Computed values

Formula & Space group & Case & Functional & Energy relative to the P3m1 structure [meV/atom] \\
\hline
6H-SiC & P63mc & started as P63mc (form 1) & PET-OMAD-S (machine-learned potential) & -0.03 \\